Calculated properties

Compound, Symmetry, Case, Method, Result
cubic CaNbS3, Pm-3m, fixed SrNbS3 cell, rMS-RPBEl, calculated E_gap 0.00 eV
MgNiPt3S5O3, Cm, -, PET-OMat-S (machine-learned potential), cell volume per atom 17.4 Å3/atom
tetragonal ordered Ta0.5Nb0.5S4, P422, -, DFT-r2SCAN, formation energy -0.65 eV atom⁻¹
monoclinic LuScTa2O8, P2, +1.5% isotropic strain within the (100) plane, LAK, directionally averaged hole effective mass (harmonic mean) 2.358 m0